one Nb atom on free-standing monolayer 1T-SnS2 with two S vacancies, one in each face and as close as they can be (where it lands) was studied in r2SCAN+rVV10, where its QTAIM charge of Nb equals 1.30 e, its μ_Nb (Hirshfeld) equals 0.76 Bohr magnetons, its total magnetization equals 1 Bohr magnetons, its shortest Nb-S distance equals 2.30 Å and its shortest Nb-Sn distance equals 2.70 Å.
A Ga_{Zr}-Nb_{Zr} pair in monoclinic ZrO₂ (charge 0, atom: Nb with 7 O at 1.93 to 2.33 Å, part of the defect) was studied in r2SCAN, where its QTAIM atomic charge of Nb in the ground state equals 2.82 e.
Within r2SCAN, the point defect Nb_{Hf} in HfB₂ [P6/mmm] is found to have a q_Bader(Nb) of 1.36 e, a Nb site moment, m(Nb) of 0 Bohr magnetons, a relaxation volume ΔV_rel of -2.2 Å^3, a minimum Nb-B distance of 2.50 Å and a minimum Nb-Hf distance of 3.13 Å.
Within r2SCAN, an Nb atom inserted into amorphous Ta₅₀N₃₂O₁₈ (relaxed from the largest voids, mean over sites) (remark: a learned potential made the glass) is found to have a q_Bader(Nb) at the lowest-barrier saddle point of 1.76 e, a QTAIM atomic volume of Nb at the saddle point of the hop with the smallest migration barrier of 13.4 Å^3, a magnetic moment of Nb at the saddle point of the lowest-barrier hop of 0 Bohr magnetons and a Nb nearest-neighbor distance in the transition state of the easiest hop of 1.94 Å.
Interstitial Nb (Nbᵢ) diffusion in Ta₅N₆ [P6₃/mcm] was studied in r2SCAN, where its net Bader charge of the Nb atom in the transition state equals 1.76 e, its Nb magnetic moment at the saddle point equals 0.48 Bohr magnetons, its V_rel (saddle point) equals 15.5 Å^3 and its minimum Nb-N distance at the transition state equals 1.94 Å.
an Nb atom inserted into amorphous Ru₅₀Ti₅₀ (relaxed from the largest voids, mean over sites) was studied in r2SCAN (remark: a learned potential made the glass), where its net atomic charge of Nb at its resting site from Bader analysis equals 0.61 e, its Bader volume of Nb at its equilibrium site equals 16.2 Å^3, its μ(Nb) at the equilibrium site equals 0 Bohr magnetons and its first-neighbour distance of the Nb atom at its local energy minimum equals 2.47 Å.